First-principles data

SCAN+rVV10 gives AuPd2Ba(11-20) surface (R-3m) (11.6-Å-thick slab) (remark: doubtful: it includes the strain energy of another functional's geometry) a surface energy σ of 1.12 J/m^2.